Formula  Method  Grain boundary energy per unit area [J m-2]  Excess volume [angstrom]  Grain boundary specific resistivity [fΩ m²]
clean Σ9(114) boundary in molybdenum  DFT-r2SCAN  2.11  0.292  0.866